First-principles data

Compound & Space group & Method & Largest atomic moment [μB] & Magnetisation [T] & Lead of parallel spins over the best other order [meV per magnetic atom] \\
\hline
CaV3O8 & #11 & r2SCAN+U & 0.64 & 0.00 & -20 \\
CuGeO3 & P21/c & r2SCAN+U & 0.71 & 0.00 & -1 \\